Calculations on monoclinic Rh$_6$Sn$_5$Bi (P2$_1$/m) with r2SCAN yield a G-modulus of 48 GPa and a modulus of elasticity in tension of 129 GPa.
With r2SCAN, we obtain for orthorhombic NaCu$_2$O$_3$ (Pmmn) a G-modulus of 24 GPa and a modulus of elasticity in tension of 62 GPa.
When ZnO (P63mc) is measured, the Young's modulus is 124 GPa (298 K). When ZnO (wurtzite, P63mc) is measured, the shear modulus is 46.3 GPa (single crystal, 298 K, Hill average from single-crystal constants, ultrasonic pulse). With r2SCAN, we obtain for BCT-zinc oxide a G-modulus of 34 GPa and a modulus of elasticity in tension of 95 GPa.
With r²SCAN+U+rVV10, we obtain for hexagonal NaTi$_2$Cl$_9$ (P6$_3$/m) a G-modulus of 9 GPa and a modulus of elasticity in tension of 22 GPa.
Calculations on orthorhombic Cu$_3$Au$_3$Nb$_2$Se$_8$ (P222) with r2SCAN yield a G-modulus of 21 GPa and a modulus of elasticity in tension of 52 GPa.
With r²SCAN+rVV10, we obtain for TaO(PO4) (P4/n) a G-modulus of 77 GPa and a modulus of elasticity in tension of 176 GPa.
Calculations on hexagonal Re$_6$IrB$_3$ (P6$_3$mc) with r2SCAN yield a G-modulus of 141 GPa and a modulus of elasticity in tension of 377 GPa.
With r²SCAN+rVV10, we obtain for rhombohedral CaGd$_2$ThAs$_4$ (R-3m) a G-modulus of 46 GPa and a modulus of elasticity in tension of 113 GPa.
Calculations on triclinic Mg$_3$Ni$_4$O$_8$ (P1) with r²SCAN+U yield a G-modulus of 101 GPa and a modulus of elasticity in tension of 253 GPa.
Calculations on cubic Li$_2$TlBi (Fm-3m) with r²SCAN+rVV10 yield a G-modulus of 23 GPa and a modulus of elasticity in tension of 57 GPa.
With r2SCAN, we obtain for Mo3O8F2 (P1) a G-modulus of 35 GPa and a modulus of elasticity in tension of 81 GPa.
With r2SCAN, we obtain for orthorhombic Li$_3$Rh (Pnma) a G-modulus of 15 GPa and a modulus of elasticity in tension of 39 GPa.